(101) surface of α-cristobalite SiO$_{2}$ with a single-silanol density of 4.9 nm⁻², O atom (in a molecule with no bond to the surface; bonded to H and C; donating an H bond to O) of intact adsorbed tBuCOOH, coverage 0.61 per nm² by r²SCAN ΔSCF on r²SCAN+rVV10 geometries (remark: not checked against measurements) => core-level O 1s binding-energy shift (relative to O bonded to H and C in gaseous tBuCOOH) -0.46 eV, initial-state part of the O 1s shift (relative to O bonded to H and C in gaseous tBuCOOH) 0.51 eV, final-state (screening) part of the O 1s shift (relative to O bonded to H and C in gaseous tBuCOOH) -0.97 eV
amorphous InGaZnO4 (cooled at 270 K/ps), O atom (neighbours Ga at 1.87 Å (which has 4 O), In at 2.07 Å (5 O), In at 2.14 Å (5 O); 2.31 Å from the defect) at an O vacancy holding one H (charge +1; as H on metal; the missing O was bonded to 2 In and 1 Ga; nearest metals Ga at 1.9 Å, In at 2.1 Å, In at 2.5 Å, Ga at 3.5 Å and In at 3.5 Å) by HSE06 ΔSCF on r²SCAN geometries (remark: not checked against measurements; a learned potential made the glass; without the cell's charged background, about 0.2 eV higher per unit of positive charge) => O 1s XPS binding energy shift vs. the mean over O atoms in the defect-free film 0.56 eV